First-principles data

HSE06 hybrid DFT run on CuAu-ordered GaAlAs2, substitutional niobium on the aluminum site (Nb_Al), chemically ordered alloy finished: minimum Nb–As interatomic distance in charge state +2 = 2.46 Å, niobium displacement from the lattice site in the +2 charge state = 0.03 Å, minimum Nb–As interatomic distance in charge state +1 = 2.50 Å, niobium displacement from the lattice site in the +1 charge state = 0.03 Å, minimum Nb–As interatomic distance in charge state 0 = 2.53 Å, niobium displacement from the lattice site in the 0 charge state = 0.02 Å